First-principles data

[DFT (r2SCAN)] Mo₄W₂LiNa₃Se₈ (P1̄), (010) slab (remark: may be polar): surface formation energy = 0.56 J/m^2
[r²SCAN+U+rVV10] CuMg(OH)3 (P212121), (011) surface: surface formation energy = 0.59 J/m^2
[r²SCAN+rVV10] YLa₂O₃ (P3̄m1), (101̄2) slab: surface formation energy = 1.10 J/m^2
[r²SCAN+rVV10] AgCdBeAlS4 (I-4), (100) surface: surface formation energy = 0.91 J/m^2
[DFT (r2SCAN)] NbTi₂ScZn₂O₁₀ (Pbcm), (110) slab: surface formation energy = 0.98 J/m^2
[r²SCAN+rVV10] Zn₃Se₂S (Cmc2₁), (110) slab: surface formation energy = 0.54 J/m^2
[DFT (r2SCAN)] TiVGaGeC (Pnma), (100) surface: surface formation energy = 1.37 J/m^2
[r²SCAN+rVV10] BiSn₂Ba (P4/mmm), (210) slab: surface formation energy = 0.43 J/m^2
[r²SCAN+rVV10] Sc₃Gd₂Rb₅O₁₀ (Cmcm), (011) slab: surface formation energy = 0.90 J/m^2
[r²SCAN+rVV10] TlHf₂₀C₁₆Sb₈ (P3̄m1), (0001) slab: surface formation energy = 0.18 J/m^2
[DFT (r2SCAN)] SnZrZn₁₂Ba₁₂S₂₈ (I4/m), (100) slab: surface formation energy = 0.61 J/m^2
[r²SCAN+rVV10] NaPa3O8 (R-3m), (0001) surface: surface formation energy = 0.45 J/m^2
[r²SCAN+rVV10] K2CdO2 (Pbcn), (010) surface: surface formation energy = 0.66 J/m^2
[DFT (r2SCAN)] Al₃Ga₈Ca₁₂Si₁₂AsN₃₆ (P1), (100) slab: surface formation energy = 1.70 J/m^2
[DFT (r2SCAN)] CsTe2O6 (R-3m), (02-21) surface: surface formation energy = 0.71 J/m^2
[DFT (r2SCAN)] Ti₂BN (Pmma), (301) slab: surface formation energy = 2.66 J/m^2
[DFT (r2SCAN)] Ti₄SiN₃ (P6₃/mmc), (101̄0) slab: surface formation energy = 1.65 J/m^2
[DFT (r2SCAN)] PdRe₄Ta₂Ti₃ (P4/mmm), (100) slab: surface formation energy = 2.94 J/m^2
[DFT (r2SCAN)] MgPbCaTe₃ (P3m1), (011̄1) slab: surface formation energy = 0.34 J/m^2
[DFT (r2SCAN)] In₂PtPd (Cmcm), (010) slab: surface formation energy = 0.80 J/m^2
[r²SCAN+rVV10] ZnIn2GeP4 (I-42m), (102) surface: surface formation energy = 0.91 J/m^2
[r²SCAN+rVV10] Sn₃Te (P4/mmm), (001) slab: surface formation energy = 0.46 J/m^2
[DFT (r2SCAN)] Sc₂SbS (Pnma), (101) slab: surface formation energy = 0.95 J/m^2
[r²SCAN+rVV10] In₂AuPdRh (Cmmm), (100) slab: surface formation energy = 1.38 J/m^2
[DFT (r2SCAN)] InPF₆ (R3̄), (011̄2) slab (remark: perhaps lowered by a distortion): surface formation energy = 0.11 J/m^2
[DFT-PBEsol] MoC (Immm), (110) slab: surface formation energy = 2.93 J/m^2
[r²SCAN+rVV10] Ag₂RaGeS₄ (P3₁21), (101̄0) slab: surface formation energy = 0.57 J/m^2
[DFT (r2SCAN)] GaHf₃N (Cmcm), (011) slab: surface formation energy = 2.15 J/m^2
[DFT (r2SCAN)] Pt₅Pd₃Ni₂ (P4/mmm), (103) slab: surface formation energy = 1.85 J/m^2
[DFT (r2SCAN)] Ac3Se4 (I-43d), (332) surface: surface formation energy = 0.62 J/m^2
[DFT (r2SCAN)] double perovskite TaInCa₂O₆, (001) slab: surface formation energy = 1.32 J/m^2
[r²SCAN+rVV10] Zn₅Cs₁₂GeSe₁₂ (P1), (011) slab (remark: perhaps lowered by a distortion): surface formation energy = 0.30 J/m^2